First-principles data

When a neutral Ta vacancy defect (Vac_Ta) in titanium tantalum germanide (TiTaGe) (P31m) (periodic cell with 27 atoms) is calculated with sX-LDA, the density of states within about 0.4 eV of the Fermi level is 0.438 states/eV per atom.